DFT results

With HSE06-D3(BJ)//r2SCAN+rVV10, we obtain for the reaction O-H* + Ga(NMe2)3 → O-Ga(NMe2)2* + HNMe2 (first ligand exchange) on OH-covered wurtzite ZnO(0001) with 5.6 bridging OH groups per nm² (surface supercell of 1.08 nm²) (remark: not checked against measurements; a more strongly bound state lies off this path; the polar slab has an unscreened field) an adsorption energy before reaction (negative if bound) of -2.71 eV.

Calculations on the reaction Ge-O-H* + TiCl4 → Ge-O-TiCl3* + HCl (next cycle's ligand exchange; following O-H* + GeCl4 → O-GeCl3* + HCl and then O-GeCl3* + H2O → O-GeCl2(OH)* + HCl and then O-GeCl2(OH)* + H2O → O-GeCl(OH)2* + HCl and then O-GeCl(OH)2* + H2O → O-Ge(OH)3* + HCl; the grafted Ge is bonded to one O of the surface) on OH-terminated α-cristobalite SiO₂(101) with 4.9 OH nm⁻² as single silanols (simulation cell of area 1.63 nm²) with RPBE//r2SCAN+rVV10 (remark: not checked against measurements) yield an adsorption energy before reaction (negative if bound) of 0.35 eV, a reaction energy (from the separated reactants to the separated products) of 0.33 eV, a reaction energy (from the separated reactants to the adsorbed products, before desorption) of 0.11 eV and a desorption energy of the gaseous product of 0.22 eV.

With RPBE//r2SCAN+rVV10, we obtain for the reaction CH4(g) → CH3* + H* (dissociative adsorption; CH3 goes to the In rest atom and H to the In adatom) at an adatom and the nearest rest atom (bare In and bare In) on clean (2×2)-reconstructed InN(0001) with indium adatoms (surface supercell of 1.30 nm²) (remark: not checked against measurements; its electronic state is in doubt; the surface has already gained unpaired spins) an adsorption energy before reaction (negative if bound) of 0.17 eV.

Calculations on the etch step (*N)SiF3 + H(g) → *N• + SiHF3(g) (H• breaking the last Si-N back bond, from the Si side; once the site has reacted with 2 HF) on F/NH-terminated a-Si₃N₄ (4.3 F/nm², 4.3 NH/nm²) (before the step the site Si has bonds of 1.57, 1.58 and 1.58 (to F) and 1.67 Å (to N), of which the 1.67 Å one breaks, 1.16 nm² slab cell) with RPBE//r2SCAN+rVV10 (remark: not checked against measurements; one patch of a glass that a learned potential made; one site of one small amorphous model; the surface is metastable, as it has a lower form) yield an adsorption energy before reaction (negative if bound) of 0.09 eV.

Calculations on the etch step (*Si)2(*SiH)SnH + H2O2(g) → (*Si)(*SiH)SnH(OH) + *Si(OH) (H2O2 breaking the Sn-Si back bond; Sn in place of the reacting Si atom) on Si(100)-(2×1), with one H on each dimer atom (1.18 nm² cell) with r2SCAN+rVV10 (remark: not checked against measurements) yield an adsorption energy before reaction (negative if bound) of -0.33 eV and a reaction energy (from the separated reactants to the product) of -3.86 eV.

Calculations on the reaction H2O(g) + C2H5* → OH* + C2H6(g) (exchange with a surface group; the molecule's H atom bonds to the surface group's C atom, and the rest of the molecule stays on the surface) at a surface Al atom on otherwise H-covered AlN(0001) surface (H on three top atoms in four, a neighbouring Al bears H, 1.00 nm² cell) with rev-vdW-DF2//r2SCAN+rVV10 (remark: not checked against measurements; the surface rearranged as it relaxed) yield an adsorption energy before reaction (negative if bound) of -1.96 eV, a reaction energy (from the separated reactants to the separated products) of -1.56 eV, a reaction energy (from the separated reactants to the adsorbed products, before desorption) of -2.19 eV and a desorption energy of the gaseous product of 0.63 eV.

Calculations on the reaction AsH2C(CH3)3(g) + CH3* → AsHC(CH3)3* + CH4(g) (exchange with a surface group; the molecule's H atom bonds to the surface group's C atom, and the rest of the molecule stays on the surface) at a surface Ga atom on otherwise bare GaSb(110) (neighbouring Sb atom carrying H, lateral cell area 1.58 nm²) with ωB97M-V//r2SCAN+rVV10 (remark: not checked against measurements) yield an adsorption energy before reaction (negative if bound) of -1.10 eV, a reaction energy (from the separated reactants to the separated products) of -0.90 eV, a reaction energy (from the separated reactants to the adsorbed products, before desorption) of -1.16 eV and a desorption energy of the gaseous product of 0.26 eV.

Calculations on the ligand transfer F* + SnCl4 → Cl* + SnFCl3, which hands Cl to a top Hf atom (originally bonded to 6 F) on amorphous HfF₄ (cell area 1.39 nm²) with r2SCAN+rVV10 (remark: not checked against measurements; one site of one small amorphous model) yield an adsorption energy before reaction (negative if bound) of -0.87 eV, a reaction energy (from the separated reactants to the separated products) of 0.51 eV, a reaction energy (from the separated reactants to the adsorbed products, before desorption) of -0.51 eV and a desorption energy of the gaseous product of 1.02 eV.

Calculations on the etch step F(g) → F (on the site's own C), with the surface's C-C parted (the first reaction of F• near the C-C back bond of (*C)2(*CF)CF) on C(100)-(2×1):F diamond, singly F-terminated dimer atoms (cell area 1.01 nm²) with RPBE//r2SCAN+rVV10 (remark: not checked against measurements) yield an adsorption energy before reaction (negative if bound) of -0.02 eV and a reaction energy (from the separated reactants to the product) of 2.17 eV.

With r2SCAN+rVV10, we obtain for the ligand transfer F* + AlH(CH3)2 → H* + AlF(CH3)2, which hands H to a top Ga atom (originally bonded to 5 F) on 5-fold site on the GaF₃(01-12) surface (cell area 2.01 nm²) (remark: not checked against measurements) an adsorption energy before reaction (negative if bound) of -2.86 eV, a reaction energy (from the separated reactants to the separated products) of -0.60 eV, a reaction energy (from the separated reactants to the adsorbed products, before desorption) of -3.32 eV and a desorption energy of the gaseous product of 2.72 eV.

With RPBE//r2SCAN+rVV10, we obtain for the reaction Zn(C2H5)2(g) → ZnC2H5* + C2H5* (dissociative adsorption; ZnC2H5 goes to the P atom and C2H5 to the In atom) at two top atoms that face each other across a trough (bare In and bare P) on clean InP(110) (1.47 nm² cell) (remark: not checked against measurements) an adsorption energy before reaction (negative if bound) of 0.36 eV and a reaction energy (from the separated reactants to the product) of -0.09 eV.

With RPBE//r2SCAN+rVV10, we obtain for the reaction O-H* + AlCl3 → O-AlCl2* + HCl (first ligand exchange) on hydroxylated (111) surface of bixbyite-type In₂O₃, bearing 3.4 bridging OH groups per square nanometre (surface supercell of 1.78 nm²) (remark: not checked against measurements) an adsorption energy before reaction (negative if bound) of -1.75 eV, a reaction energy (from the separated reactants to the separated products) of -0.64 eV, a reaction energy (from the separated reactants to the separated products, at the best site found) of -1.13 eV, a reaction energy (from the separated reactants to the adsorbed products, before desorption) of -0.72 eV and a desorption energy of the gaseous product of 0.08 eV.

With r2SCAN+rVV10, we obtain for the reaction O-H* + LaCp3 → O-La(C5H5)2* + CpH (first ligand exchange) on hydroxylated hexagonal La₂O₃(0001) surface with 10.0 OH/nm² (surface supercell of 1.20 nm²) (remark: not checked against measurements) an adsorption energy before reaction (negative if bound) of -2.08 eV, a reaction energy (from the separated reactants to the separated products) of -0.89 eV, a reaction energy (from the separated reactants to the separated products, at the best site found) of -1.17 eV, a reaction energy (from the separated reactants to the adsorbed products, before desorption) of -1.56 eV and a desorption energy of the gaseous product of 0.67 eV.

With rev-vdW-DF2//r2SCAN+rVV10, we obtain for the reaction O-AlMe2* + H2O → O-AlMe(OH)* + CH4 (co-reactant's ligand exchange; following O-H* + AlMe3 → O-AlMe2* + CH4; the grafted Al is bonded to one O and one OH of the surface) on amorphous HfO₂ with 6.7×10¹⁴ OH/cm² (surface supercell of 1.19 nm²) (remark: not checked against measurements; one patch of a glass that a learned potential made) an adsorption energy before reaction (negative if bound) of -0.61 eV and a reaction energy (from the separated reactants to the separated products, at the best site found) of -2.00 eV.

Calculations on the etch step (*Ge)2(*GeH)Ge(OH) + HF(g) → (*Ge)2GeF(OH) + *GeH2 (HF breaking the Ge-Ge dimer bond) on (2×1)-reconstructed Ge(100) surface with each dimer atom capped by a single H (in-plane cell area of 1.28 nm²) with r2SCAN+rVV10 (remark: not checked against measurements) yield an adsorption energy before reaction (negative if bound) of -0.68 eV and a reaction energy (from the separated reactants to the product) of -0.66 eV.

Calculations on the etch step (*NH)(*O)Si(OH)2 + H2O(g) → (*NH)Si(OH)3 + *OH (H2O breaking the Si-O back bond, with a neighbouring group of the surface as the proton's relay; once the site has reacted with 1 H2O) on a-Si₂N₂O (1.7 NH₂ nm⁻², 3.4 OH nm⁻², 3.4 NH nm⁻²) (surface Si with pre-reaction bonds to O of 1.62, 1.63 and 1.66 Å and to N of 1.71 Å, of which the 1.66 Å one breaks, lateral cell area 1.18 nm²) with RPBE//r2SCAN+rVV10 (remark: not checked against measurements; one patch of a glass that a learned potential made; one site of one small amorphous model; the surface is metastable, as it has a lower form) yield an adsorption energy before reaction (negative if bound) of -0.43 eV and a reaction energy (from the separated reactants to the product, at the best site found) of -0.25 eV.

With HSE06-D3(BJ)//r2SCAN+rVV10, we obtain for the ligand transfer F* + GeCl4 → Cl* + GeFCl3, which hands Cl to a top Al atom (originally bonded to 2 O and 2 F) on non-crystalline Al₂O₃ with 7.2 F atoms per square nanometre (cell area 1.11 nm²) (remark: not checked against measurements; one patch of a glass that a learned potential made; the surface is metastable, as it has a lower form) an adsorption energy before reaction (negative if bound) of -0.72 eV, a reaction energy (from the separated reactants to the separated products) of 0.30 eV, a reaction energy (from the separated reactants to the adsorbed products, before desorption) of -0.14 eV and a desorption energy of the gaseous product of 0.44 eV.

Calculations on the ligand transfer F* + TiCl4 → Cl* + TiFCl3, which hands Cl to a top Zr atom (originally bonded to 6 F; already with 2 Cl in place of as many F) on (100) face of β-ZrF₄ (cell area 1.54 nm²) with ωB97M-V//r2SCAN+rVV10 (remark: not checked against measurements) yield an adsorption energy before reaction (negative if bound) of -0.83 eV.

With HSE06-D3(BJ)//r2SCAN+rVV10, we obtain for the ligand transfer Cl* + HBr → Br* + HCl, which hands Br to a top Ni atom (originally bonded to 5 Cl) on NiCl2(10-14) (1.44 nm² cell) (remark: not checked against measurements) an adsorption energy before reaction (negative if bound) of -0.37 eV, a reaction energy (from the separated reactants to the separated products) of -0.17 eV and a reaction energy (from the separated reactants to the adsorbed products, before desorption) of 0.82 eV.

Calculations on the ligand transfer F* + Hacac → acac* + HF, which hands acac to a top Sn atom (originally bonded to 6 F) on SnF₄(001) surface (cell area 1.65 nm²) with ωB97M-V//r2SCAN+rVV10 (remark: not checked against measurements) yield an adsorption energy before reaction (negative if bound) of -1.53 eV and a reaction energy (from the separated reactants to the separated products) of -0.68 eV.

Calculations on the ligand transfer F* + BBr3 → Br* + BFBr2, which hands Br to a top Al atom (originally bonded to 4 F and 2 O) on amorphous AlOF (1.39 nm² cell) with ωB97M-V//r2SCAN+rVV10 (remark: not checked against measurements; one site of one small amorphous model; the starting site has a lower form) yield an adsorption energy before reaction (negative if bound) of -0.71 eV, a reaction energy (from the separated reactants to the separated products) of -0.41 eV and a reaction energy (from the separated reactants to the adsorbed products, before desorption) of -0.09 eV.

Calculations on the ligand transfer F* + BF2Cl → Cl* + BF3, which hands Cl to a top La atom (originally bonded to 9 F) on LaF3(0001) (1.33 nm² cell) with rev-vdW-DF2//r2SCAN+rVV10 (remark: not checked against measurements) yield an adsorption energy before reaction (negative if bound) of -1.11 eV, a reaction energy (from the separated reactants to the separated products) of -0.70 eV, a reaction energy (from the separated reactants to the adsorbed products, before desorption) of -1.03 eV and a desorption energy of the gaseous product of 0.33 eV.

Calculations on the reaction H2S → SH* + H* (dissociative adsorption) on W(110) with a half-monolayer (2×1) array of O adatoms in 3-fold hollow positions (surface supercell of 1.13 nm²) with RPBE//r2SCAN+rVV10 (remark: not checked against measurements) yield an adsorption energy before reaction (negative if bound) of -0.08 eV, a reaction energy (from the separated reactants to the product) of -1.10 eV and a reaction energy (from the separated reactants to the product, at the best site found) of -1.17 eV.

With HSE06-D3(BJ)//r2SCAN+rVV10, we obtain for the ligand transfer Cl* + Hacac → acac* + HCl, which hands acac to a top La atom (originally bonded to 8 Cl) on LaCl₃(10-10) surface (cell area 1.96 nm²) (remark: not checked against measurements) an adsorption energy before reaction (negative if bound) of -1.35 eV, a reaction energy (from the separated reactants to the separated products) of -0.26 eV, a reaction energy (from the separated reactants to the adsorbed products, before desorption) of -0.56 eV and a desorption energy of the gaseous product of 0.30 eV.